* NbSiSb (space group P4/nmm), (101) surface, 9.9 Å film: HISS calculated band gap 0.0 eV
* AlB3PAs3 (space group Pm): optPBE-vdW calculated band gap 0.0 eV
* tetragonal Mg3Ru (space group I4/mmm), (100) face, film thickness 6.1 Å: HSE06 calculated band gap 0.0 eV
* hexagonal UPdSn (space group P6_3/mmc), (10-10) face, film thickness 12.8 Å: r2SCAN calculated band gap 0.0 eV [expt.: bulk UPdSn (CaIn2 type, P63/mmc): band gap = 0 eV (a metal, no gap)]
* Nb3WMo2, (010) film, about 8 Å thick ({100} on the underlying tetragonal axes): r2SCAN calculated band gap 0.0 eV
* monoclinic In3Al2P4As (space group C2), (100) face, film thickness 4.5 Å: HSE06 calculated band gap 1.5 eV
* orthorhombic WPt5 (space group Cmmm), (100) face, film thickness 7.8 Å: r2SCAN calculated band gap 0.0 eV
* orthorhombic ordered LaP0.2As0.8 (space group Immm): LDA calculated band gap 0.0 eV